Simulation summary

## orthorhombic K2BaTe2 (P212121, no. 19)
rev-vdW-DF2 results
ρ: 3.32 g cm⁻³
signed distance to the hull of all other phases (positive above): 128 meV/atom